Calculated properties

Formula	Space group	Theory	Remark	ΔEf [eV per atom]
tetragonal Mg2PbGeAs4	I-4	MACE-MPA-0 (machine-learned potential)	-	-0.18
YSc2Pt6Pd3	C2/m	PET-OMat-S (machine-learned potential)	-	-0.98
orthorhombic ordered Na0.25Li0.75Cl	Imm2	HSE06	-	-1.91
monoclinic ZrNbSe4	P2/m	vdW-DF3-opt2	-	-1.08
monoclinic Ba2BiSbO2Te3	Cm	r2SCAN	-	-1.55
tetragonal ordered In2CS0.5Se0.5	I-4	r2SCAN	-	0.01
monoclinic ordered CdSi0.5Ge0.5PBi	C2	HSE06	-	0.05
orthorhombic NbZrTi2N4	Pmm2	SCAN	doubtful: it includes the strain energy of another functional's geometry	-1.68
BaSr2TiSn2O9	P3m1	HSE06	-	-2.58
BeCdGe2As4	I-4	PBEsol	-	-0.07
orthorhombic ScYN2	Pmmm	LAK	doubtful: it includes the strain energy of another functional's geometry	-1.94
trigonal BaLaNi2As2	P-3m1	LDA	-	-0.93
rhombohedral Cs2K2ZnSb2	R-3m	r2SCAN	-	-0.57
ZrCuAl	P-6m2	SevenNet-0 (machine-learned potential)	doubtful	-0.39
WV2C2	R-3m	PBEsol	-	-0.31
cubic Sr2RuGaO6	Fm-3m	PBEsol	not the ground state	-2.10
monoclinic ordered In0.5Ga0.5Sb0.5As0.5	Cc	HSE06	-	-0.31
Mg4AuTl	I422	PBEsol	-	-0.17
cubic TaMn4Pt	F-43m	MS0	-	-0.04
KInSi2O6	C2/c	r2SCAN	-	-2.63
triclinic BiSb3Ge2O10	P1	r2SCAN+D3(BJ)	doubtful: it includes the strain energy of another functional's geometry	-1.55
rhombohedral ordered VSi0.75Ge0.25	R3	LDA	-	-0.46
hexagonal ordered Ta0.5Nb0.5WP2	P-6m2	r2SCAN+SOC	-	-0.72
hexagonal ScZr2Zn6	P6/mmm	AM05	doubtful: it includes the strain energy of another functional's geometry	-0.33
TaTi5C3N3	P4mm	PBEsol	-	-1.38
orthorhombic Ru7Al	Fmm2	HSE06	doubtful: it includes the strain energy of another functional's geometry	-0.09
Y3CuS6	P-1	LDA	-	-1.71
tetragonal Ti2CuAs4	P-4m2	LAK	doubtful: it includes the strain energy of another functional's geometry	-0.38
RbY2AgS4	P-6m2	HSE06	-	-1.78
GaAl4Sb5	I-4m2	LDA	-	-0.14
rhombohedral ordered Mg0.2Cd0.8S0.4Se0.6	R3m	PET-OMAD-S+D3(BJ) (machine-learned potential)	-	-0.70
monoclinic ordered AuInSe1.5S0.5	Pm	rVV10	-	-0.34